Simulation summary

formula, space group, method, result
Sc2HfN2, R-3m, r2SCAN, interband ε2 (3 eV) 6.2; interband ε2 (5 eV) 4.5
CoPt2, Cmcm, r2SCAN, interband ε2 (3 eV) 15; interband ε2 (5 eV) 5.7
Ni4N, Pm-3m, r2SCAN, interband ε2 (0.5 eV) 72; interband ε2 (0.75 eV) 45; interband ε2 (1 eV) 33; interband ε2 (1.25 eV) 20; interband ε2 (1.5 eV) 14; interband ε2 (2 eV) 9.5